r2SCAN+rVV10 predicts that TiMo$_2$TaTe$_8$ (Pmm2) has a density of 7.544 g/cm³, a mean distance to the nearest neighbour of 2.743 Å, a lattice constant a of 3.625 Å, a lattice constant b of 13.82 Å, a lattice constant c of 6.332 Å and a mean distance from the Ta site to its 6 nearest neighbours of 2.783 Å.